Task: estimate the HSE06+D3(BJ) result for Ge2TeSe6 in P-31m (remark: doubtful).
Answer: theoretical smallest direct gap 1.038 eV

Q: What does HSE06+D3(BJ) give for C10H10Br4 in P21/c (at 4 GPa)?
A: The theoretical smallest direct gap is 3.706 eV.

Q: What does DFT-PBEsol give for MoNiF₆ in R3̄ (+1.2% uniaxial strain along [0001]) (remark: doubtful: the gap is so narrow that the bands may be crossed or inverted)?
A: The theoretical smallest direct gap is 0.098 eV.

Task: estimate the DFT-HSE06 result for ZnSe in I4/mmm (remark: doubtful).
Answer: theoretical smallest direct gap 2.052 eV
In experiments on ZnSe (F-43m), the band gap is 2.67 eV (300 K, direct).

Q: What does DFT-PBEsol give for Cs2RbMg12As9 in Cmmm?
A: The theoretical smallest direct gap is 1.134 eV.

Task: estimate the DFT (LDA) result for SeO₂ in Pmc2₁ (+1.5% biaxial strain in the (100) plane).
Answer: theoretical smallest direct gap 3.905 eV

Q: What does rev-vdW-DF2 give for GeAsSe in Pnna?
A: The theoretical smallest direct gap is 1.207 eV.

Q: What does DFT-PBEsol give for MgCd3Zn2Se6 in Cm?
A: The theoretical smallest direct gap is 0.882 eV.

Q: What does HISS give for GaIn₃Ba₂O₈ in P3?
A: The theoretical smallest direct gap is 3.932 eV.

Q: What does DD-r2SCANH give for SrPbPBr in R3m (+1.5% uniaxial strain along [1-100])?
A: The theoretical smallest direct gap is 2.234 eV.

Q: What does sX-LDA give for HI₃ in P2₁/m (at 4.5 GPa)?
A: The theoretical smallest direct gap is 0.615 eV.

Task: estimate the TASK result for zinc-blende InP in F-43m.
Answer: theoretical smallest direct gap 1.767 eV
Experimentally, InP (F-43m) has a band gap of 1.35 eV (cubic (-43m)).